Calculated properties

VBaKO4(101) surface in Pnma
functional: DFT (r2SCAN)
γ_surf: 0.5 J/m2

SiBr2Cl2 in P21/c, (23-2) surface
functional: r2SCAN+rVV10
γ_surf: 0.1 J/m2

Ti8GaN4(310) surface in I4/m
functional: DFT (r2SCAN)
γ_surf: 2.1 J/m2

AlCu3Se4(110) surface in I-42m
functional: r2SCAN+rVV10
γ_surf: 0.6 J/m2

Mn2Fe3Al3 in Cm, (010) surface
functional: DFT (r2SCAN)
γ_surf: 1.9 J/m2

ZrCrMn in Pm, (100) surface
functional: DFT (r2SCAN)
γ_surf: 1.9 J/m2

InZr3(110) surface in Pm-3m
functional: DFT (r2SCAN)
γ_surf: 1.9 J/m2

PbAg2P2O7(100) surface in P-1
functional: DFT (r2SCAN)
γ_surf: 0.3 J/m2

GaCuTeS(110) surface in Cc
functional: DFT (r2SCAN)
γ_surf: 0.4 J/m2

GeTe2(103) surface in I-42d
functional: r2SCAN+rVV10
γ_surf: 0.4 J/m2

As2Te2S in C2/m, (201) surface
functional: r2SCAN+rVV10
γ_surf: 0.2 J/m2

Mo6LaSe4S4(1-10) surface in P1
functional: DFT (r2SCAN)
γ_surf: 0.6 J/m2

K2CdTe2 in Ibam, (130) surface
functional: r2SCAN+rVV10
γ_surf: 0.3 J/m2

hcp Hf in P63/mmc, (21-30) surface
functional: DFT (r2SCAN)
γ_surf: 2.0 J/m2

SnBa3O5(101) surface in I4/mcm
functional: DFT (r2SCAN)
remark: may be polar
γ_surf: 1.1 J/m2

Nb2ZrTe6(20-1) surface in C2/m
functional: r2SCAN+D4
γ_surf: 0.2 J/m2